Simulation summary

Within B3LYP-D4/C-PCM with no outer waters, [Zn(OH)4]²⁻ in aqueous solution (tetrahedral, singlet) is found to have a largest harmonic wavenumber of 3812 cm⁻¹. [SiO2(C6H4NO2)(OH)]²⁻ in aqueous solution (distorted tetrahedral, singlet, ligand bound by 1 ring N; ligand, in any protonation state: picolinate) was studied in B3LYP-D4/C-PCM with no outer waters, where its largest harmonic wavenumber equals 3519 cm⁻¹.